Calculations on the third intermediate in the aqueous cleavage of the Si-Si bond of SiHF2-SiH3 (a cluster model of silicon) by NH2O⁻ (3 further explicit waters, etchant at 1 mol/L, associative path; at this point: adduct) with B3LYP-D4/C-PCM yield an internuclear distance of the scissile Si–Si bond to the leaving group of 2.403 Å. Calculations on decomposition of adsorbed SiH$_2$N(CH$_3$)$_2$ to adsorbed N(CH$_3$)$_2$ and adsorbed SiH$_2$ on Si/Ti-terminated Ti$_5$Si$_3$(0001) with harmonic transition-state theory on r2SCAN+rVV10//rev-vdW-DF2 (remark: the same calculation in rev-vdW-DF2 missed its lab check on barriers; run without spin, with rev-vdW-DF2's change with spin added; the program warned about an electronic state) yield a log10 k$_f$(200 °C) in s⁻¹ of -0.7, a log10 k$_f$(300 °C) in s⁻¹ of 1.8, a log10 k$_f$(400 °C) in s⁻¹ of 3.5 and a log10 of the site-normalized backward rate constant in s⁻¹ at unit coverages, 300 °C of 2.3. With rev-vdW-DF2 on r2SCAN+rVV10 geometries, we obtain for one H2 molecule in HfAl$_2$O$_5$ with an amorphous structure (most stable site in a single supercell, center 2.3 Å from the nearest unperturbed host atom, shortest guest–host distance d(H–O) = 2.27 Å) (remark: not checked against measurements; a learned potential made the glass; for the intact gas, which may also react with the glass) an incorporation energy E$_{inc}$ (free-gas reference, negative means bound) of 0.33 eV. With binary-encounter-Bethe (BEB) theory on G0W0 levels//ωB97X-D3(BJ), we obtain for gaseous BH2Ph (name: phenylborane) (remark: this method missed its lab check) a maximum total ionisation cross section by electron impact of 16.6 Å². With ωB97M-V/SMD//B3LYP-D4, we obtain for the aqueous cleavage of the Si-N bond of Si(OSi(OH)3)(OH)2-NHSiH3 (a cluster model of nitride with silica on it) by HF with HCl (3 additional explicit water molecules, 1 M preassociated etchant, associative pathway) (remark: this method missed its lab check) an E$_{el}$(reactant complex) − E$_{el}$(separated reactants) of -80.2 kJ/mol, an electronic energy of TS1 (Si–F bond formation and H transfer) relative to the separated reactants of -73.6 kJ/mol, an electronic energy of INT (adduct) relative to infinitely separated reactants of -127.1 kJ/mol, a relative electronic energy of TS2 (Si-N scission, separated reactants as zero) of -99.7 kJ/mol and an electronic energy of the post-reaction complex with respect to the separated reactants of -162.4 kJ/mol. Calculations on Pd on Ga's site in wurtzite GaN in P63mc (charge 0, spin 3/2, about C3v symmetry, nucleus: N with 4 Ga at 1.94 to 1.95 Å, 4.92 Å from the atom with the most spin, mean of 6 alike) with DFT-HSE06 yield a p-projected spin magnetization within the atom's PAW sphere of 0.011 electrons. Calculations on the aqueous oxidation of the Ge-Ge bond of GeH2(OH)-GeH3 (a cluster model of germanium) by H2O2 with HCl (3 further explicit waters, etchant at 1 mol/L, its parts already together, multistep oxidation) with ωB97M-V/SMD//B3LYP-D4 (remark: this method missed its lab check; probably too high, as this functional overestimates saddles with a long O-O bond) yield an electronic energy of the third transition state relative to the separated reactants (2 Ge-O bonds form, Ge-Ge breaks and O-O breaks) of 59.1 kJ/mol. Calculations on interstitial O in cubic Y2O3 in Ia-3 (net spin 0 μB at charge +2 and 1 μB at charge +1) with DFT-HSE06 (remark: the host also self-traps holes; such energies were too low in their lab check) yield a vertical photoionization energy for hole emission from charge state +2 of 4.90 eV. Calculations on an As dangling bond (backed by two Ga and one As) with O in place of the As near the interface of Al2O3 on As-terminated GaAs(001) (in the GaAs layer, 1.2 Å from its lower arsenic-terminated (001) boundary with Al$_2$O$_3$ (interface 2)) with DFT-r2SCAN (remark: one site in one model; not checked against measurements) yield a passivation reaction energy (negative if exothermic) exchanging atoms with O2 molecules and grey As (Fermi level at mid-gap of GaAs) of -0.90 eV. Calculations on the first intermediate in the aqueous cleavage of the Si-O bond of SiF3-OSi(OH)3 (a cluster model of SiO2) by OH⁻ (6 further explicit waters, etchant at 1 mol/L, associative path; at this point: adduct) with ωB97M-V/SMD//B3LYP-D4 yield a WBI of the Si–O bond to the leaving group of 0.73, a partial charge on the central Si from IAO population analysis of 2.03 e and a q$_{IAO}$(leaving O) of -1.03 e. With RPBE on rescaled r2SCAN geometries, we obtain for the bound He–vacancy pair, with the vacancy on the O site, in RuO$_2$ in P4$_2$/mnm, No. 136 (remark: not checked against measurements; run without spin, though r2SCAN would give the crystal moments; it has a very soft mode at the vacancy, so its vibrations are rough) a log₁₀ c$_v$ for 50% He trapping at 100 °C (c$_v$ in vacancies per host atom) of -19.0, a log₁₀ c$_v$ for 50% He trapping at 400 °C (c$_v$ in vacancies per host atom) of -10.9 and a log₁₀ c$_v$ for 50% He trapping at 800 °C (c$_v$ in vacancies per host atom) of -7.2. Calculations on an O atom (bonded to 1 In and 2 Ga; 3.42 Å from the defect) at interstitial H (charge +1; as a hydroxyl; nearest metals Ga at 2.3 Å, Ga at 2.4 Å, Ga at 2.7 Å, Ga at 3.0 Å and Ga at 3.0 Å) in amorphous mixed oxide of indium, gallium and zinc in the atomic proportions 1:4:1 with LAK on r2SCAN geometries (remark: such values missed their lab check; a learned potential made the glass) yield a C_Q(¹⁷O) of 5.22 MHz. Calculations on Ti on Ga's site in β-Ga2O3 in C2/m (charge 0, spin 1/2, on the Ga site with 6 O at a mean 2.00 Å, about Cs symmetry, nucleus: O with 2 Ga at 1.82 to 1.93 Å and 1 Ti at 2.01 Å, 2.01 Å from the atom with the most spin, mean of 2 alike) with DFT-HSE06 yield a p-projected spin magnetization within the atom's PAW sphere of -0.002 electrons. With DD-RSH-CAM, we obtain for the Sn$_{Se}$ defect in ordered Mg$_{0.125}$Zn$_{0.875}$Se in F$\bar{4}$3m, No. 216 (ordered alloy, 16e site, 4 Zn neighbours at a mean 2.47 Å) a shortest Sn–Zn separation, defect charge -1 of 2.51 Å, a Sn displacement from the ideal lattice site, charge state -1 of 0.08 Å, a shortest Sn–Zn separation, defect charge -2 of 2.48 Å and a Sn displacement from the ideal lattice site, charge state -2 of 0.03 Å. With rev-vdW-DF2, we obtain for the surface reaction HCHO_ads → HCO_ads + H_ads on Ru(0001) with 2.0 × 10¹⁴ cm⁻² of preadsorbed CH$_2$CHCHCH$_2$ (slab area 1.02 × 10⁻¹⁴ cm² per cell) a C–H distance in the transition state, breaking bond of 1.51 Å, a modulus of the imaginary harmonic frequency of the transition structure on a rigid slab of 751 cm^-1, a q$_{Bader}$(ads) at the TS of -0.70 e and an E$_{ZPE}$(TS) − E$_{ZPE}$(IS) of -0.14 eV. Calculations on the reaction O-H* + O-Hf(OtBu)3* → (O)2Hf(OtBu)2* + tBuOH (later ligand exchange; following O-H* + Hf(OtBu)4 → O-Hf(OtBu)3* + tBuOH; the grafted Hf is bonded to two O of the surface) on hydroxylated monoclinic HfO$_2$($\bar{1}$11) with 2.3 terminal and 2.3 bridging OH/nm² (slab model with a 1.31 nm² lateral cell) with HSE06-D3(BJ)//r2SCAN+rVV10 (remark: r2SCAN+rVV10 missed its lab check on barriers; a higher saddle may lie on the way; a lower path may exist; may be largely strain; the saddle may be that of another motion) yield an activation energy of 1.50 eV and a reverse barrier height with respect to the products in their adsorbed state of 0.23 eV. With TASK, we obtain for Fe on Ga's site near the interface of amorphous SiO$_2$ on amorphous InGaZnO$_4$ (model 2) (4.1 angstroms inside the InGaZnO$_4$ (amorphous) from interface 1) (remark: one site in one model; the glass itself may hold the carrier; includes a wider rearrangement of the stack; an unsure charge correction) an E(+1/0) − E$_V$, with E$_V$ of amorphous InGaZnO$_4$ of 0.09 eV. Calculations on Ir(EtCp)(chd) adsorbed on Ir(211) precovered with 7.7 NH per nm² (1.82 nm² cell, chd: 1,3-cyclohexadiene) with rev-vdW-DF2 (remark: an adsorbate's ring lies on the surface, and has nearly left its metal) yield a shortest adsorbate-surface Ir-Ir bond length of 2.62 Å, a shortest C–Ir bond length between adsorbate and surface of 2.11 Å, a largest C-C bond length inside the adsorbate of 1.54 Å and a d$_{max}$(Ir-C) within the adsorbate of 2.19 Å. Calculations on the Te$_{Si}$-Sn$_{Si}$ complex in diamond cubic Si in Fd$\bar{3}$m, No. 227 (charge +1, spin 1/2, about C3v symmetry, nucleus: Te with 3 Si at 2.62 to 2.63 Å and 1 Sn at 2.83 Å, part of the defect, 2.62 Å from the atom with the most spin) with PBEsol on HSE06 geometries (remark: probably depends on the cell's size) yield a Voronoi spin population of the atom of 0.024 electrons. With DFT-r2SCAN, we obtain for Mo on In's site next to N on O's site in bixbyite In2O3 in Ia-3 (charge +2, C1 symmetry, local vibrational mode: the highest of 4 found about its light atoms, mainly a stretch of Mo-N) (remark: its lab check passed, but had no case like this) a harmonic frequency of 920 cm^-1 and a harmonic LVM frequency (defect nitrogen as ¹⁵N instead of ¹⁴N) of 894 cm^-1. Calculations on Ga on Al's site next to N on O's site in α-Al2O3 in R-3c (charge +3, atom: O with 1 N at 1.49 Å and 3 Al at 1.86 to 2.18 Å, 1.5 Å from the defect) with DFT-r2SCAN yield a ground-state q$_{Bader}$(O) of -1.08 e and an O Bader charge variation ΔQ with respect to the perfect lattice of 0.60 e. With HSE06-D3(BJ)//r2SCAN+rVV10 with a ωB97M-V cluster correction, we obtain for the etch step (*O)SiCl3 + HCl(g) + H2O(g) → *OH + H2O(g) + SiCl4(g) (HCl breaking the last Si-O back bond, with H2O as the proton's relay; once the site has reacted with 2 HCl) on (101) surface of α-cristobalite SiO$_2$ with 4.9 chlorine atoms per square nanometer (simulation box with 1.63 nm² in-plane area) (remark: not checked against measurements) a co-adsorption energy of the two reactant molecules (negative if bound) of -0.58 eV, an E$_{rxn}$ (non-interacting products minus non-interacting reactants) of 0.49 eV, a ΔE$_{rxn}$ from isolated reactants to adsorbed products (before desorption) of -0.61 eV and an energy required to desorb both gaseous products of 1.10 eV. With optB88-vdW//rev-vdW-DF2, we obtain for TaI$_5$* → TaI$_4$* + I* on Cl-precovered, Si-terminated TaSi$_2$(10$\bar{1}$2) (7.9 Cl/nm²) (slab area 1.53 × 10⁻¹⁴ cm² per cell) (remark: the same calculation in rev-vdW-DF2 missed its lab check on clean surfaces' barriers; the surface itself rearranges; counts from the reactant's rearranged layer; the top may be too high, as its layer is in a higher form than the reactant's; may include a further rebuilding of the surface; any barrier to entering the layer is left out; only an estimate, as no saddle converged) an E$_a$,app (from the gas-phase reactant) of 0.04 eV. Calculations on a Ga atom (bonded to 4 O at 1.79 to 1.89 Å) (the higher in coupling of 2 such) in amorphous GaZnO_x (Ga/Zn = 2/1) (no defects, quench #3) with HSE06 on r2SCAN geometries (remark: such values missed their lab check; a learned potential made the glass) yield a nuclear quadrupole coupling constant C_Q of ⁷¹Ga of -13.6 MHz. Calculations on the fragmentation of adsorbed Al(CH$_3$)$_2$ into Al(CH$_3$) and CH$_3$ adspecies on Al-terminated NiAl(100) with RPBE//rev-vdW-DF2 yield an energy barrier for the surface reaction from the adsorbed initial state of 0.07 eV. With DFT-PBEsol, we obtain for Ta diffusion in bulk fcc Rh (remark: the same calculation in r2SCAN missed its lab check) an energy of Ta in the substitutional position above its ground-state configuration there of 0.00 eV and a relative energy of the substitutional Ta–vacancy pair on Rh sites, referenced to the most stable Ta state there of 1.94 eV. Calculations on La on Ca's site next to La on Ca's site in CaF2 in Fm-3m (in its lowest form at each charge) with DFT-r2SCAN (remark: the spin is unsure; the supercell may bias an open shell's anisotropy; not checked against measurements) yield a lowest eigenvalue of the elastic dipole tensor in charge state 0 (positive for lattice expansion) of 8.7 eV, a P$_2$ (q = 0), elastic dipole tensor eigenvalue with P$_1$ ≤ P$_2$ ≤ P$_3$ (positive for expansion) of 13.1 eV and a largest principal value of the elastic dipole tensor in charge state 0 (positive for lattice expansion) of 18.8 eV. Calculations on an O atom (bonded to 4 In at 2.10 to 2.28 Å) in amorphous InGaO_x (In/Ga = 3/1) (no defects, quench #6) with HSE06 on r2SCAN geometries (remark: such values missed their lab check; a learned potential made the glass) yield a C_Q(¹⁷O) of 2.86 MHz. With r2SCAN+rVV10, we obtain for a short-circuited metal/ferroelectric/metal stack of wurtzite Al$_{0.67}$Sc$_{0.33}$N (0001) on Mo(110), topped by W(110) (8 cation planes thick, ordered alloy with zigzag chains of the rarer cation, bcc Mo and bcc W strained to fit the film, abrupt single-domain model, polarized away from the top interface, at the interface that the polarization points away from) (remark: not checked against measurements) an area-normalised count of contacts from film scandium to electrode tungsten of 15.7 per nm², a d$_{min}$(Sc_film–W_electrode) of 2.70 Å and a mean interfacial bond length between film Sc and electrode W of 3.31 Å. With scalar-relativistic MP2, we obtain for the La + Pb system (two neutral atoms in free space) (different orbitals for different spins, lowest state found) (remark: unlike r2SCAN's) a N$_α$ − N$_β$ at R = 0.7 Å of 3 and a N$_α$ − N$_β$ at R = 2.6 Å of 3. Calculations on H interstitial close to the Si(001)/HfSiO$_4$ interface (0.2 Å into the amorphous HfSiO4 from interface 2, the lower (001) face of Si against HfSiO4, bonded to 2 Si at charge +1, bonded to 1 Si at charge -1) with DFT-HSE06 (remark: one site in one model) yield a spin-only total magnetic moment of the supercell, charge state 0 of 1 Bohr magnetons, a d(H–Si), shortest bond of the H atom, q = 0 of 1.478 Å, an IAO partial charge on H (charge state 0) of -0.13 e and a maximum Hirshfeld spin moment on a single atom (Si), charge state 0 of 0.47 Bohr magnetons. With PBEsol ΔSCF on r2SCAN+rVV10 geometries, we obtain for a surface Co atom (bonded to 9 Co, and to 2 C and Co of the adsorbate; 0.3 Å above the adsorbate-free surface's top heavy atom) beside the adsorbed product of the step CCTBA → CO* + C11H10Co2O5* (CCTBA dissociates at its Co-C bond) on adsorbate-free Co(0001) (1.19 nm⁻² coverage) (remark: its lab check passed, but had no case like this; the product may have lower forms; about the mean of a spin-split line) a ΔBE(Co 2p3/2) vs. the substrate peak of -0.34 eV.